Computed values

InGaZnO4 in the amorphous phase, O atom (bonded to 1 In, 1 Ga and 2 Zn; 3.44 Å from the defect) at an O vacancy (charge 0; the missing O was bonded to 3 In; nearest metals In at 1.7 Å, In at 1.8 Å, In at 2.1 Å, Zn at 3.1 Å and In at 3.2 Å)
functional: HSE06 on r²SCAN geometries
remark: such values missed their lab check; a learned potential made the glass
quadrupole coupling C_Q of ¹⁷O: 2.86 MHz